Simulation summary

Σ53 (720)[001] symmetric tilt grain boundary in fcc Ir by RPBE (remark: not checked against measurements) → work of separation 3.74 J/m²
amorphous GaZnO_x (Ga/Zn = 1/5), Zn atom (bonded to 3 O and 1 H; to 4 O without the defect; 1.78 Å from the defect) at an O vacancy holding one H (charge -1; as H on metal; the missing O was bonded to 1 Ga and 3 Zn; nearest metals Zn at 1.4 Å, Zn at 1.9 Å, Zn at 2.0 Å, Ga at 2.3 Å and Zn at 3.3 Å) by HSE06 on r²SCAN geometries (remark: such values missed their lab check; a learned potential made the glass; it may ionize in a larger cell; metals trap two of the electrons, and in HSE06 such forms are almost never as stable as charge +1) → quadrupole coupling C_Q of ⁶⁷Zn 19.1 MHz